Simulation summary

When TiBr4 adsorbed on Si(100)-(2×1), with one Cl on each dimer atom (coverage 0.85 per nm², intact) is calculated with HSE06-D3//r²SCAN+rVV10 (remark: not checked against measurements), the adsorption energy (negative if bound) is -0.50 eV.

We ran rev-vdW-DF2//r²SCAN+rVV10 on BCl3 adsorbed on amorphous Al2O3 with 7.2 OH per nm² (coverage 0.90 per nm², intact) (remark: not checked against measurements; one small patch, and a learned potential made the glass; the surface is metastable, as it has a lower form; a bond of the surface opens) and found that its adsorption energy (negative if bound) is -1.59 eV.

We ran HSE06-D3//r²SCAN+rVV10 on InMe3 adsorbed on amorphous HfO2 with 6.7 F per nm² (coverage 0.84 per nm², intact) (remark: not checked against measurements; one small patch, and a learned potential made the glass; the surface is metastable, as it has a lower form) and found that its adsorption energy (negative if bound) is -1.38 eV.

When Hf(MeCp)2Me(OMe) adsorbed on amorphous SiO2 with 4.1 F per nm² (coverage 0.69 per nm², intact) is calculated with ωB97M-V//r²SCAN+rVV10 (remark: not checked against measurements; partly dissociated, with a bond stretched by over 18%; one small patch, and a learned potential made the glass; the surface is metastable, as it has a lower form), the adsorption energy (negative if bound) is -1.01 eV.

When Hf(OMe)4 adsorbed on Ru(0001), with a full layer of H in fcc hollows (coverage 0.99 per nm², intact) is calculated with r²SCAN+rVV10 (remark: not checked against measurements; counts from the monomer, though the vapour can be largely dimers), the adsorption energy (negative if bound) is -0.81 eV.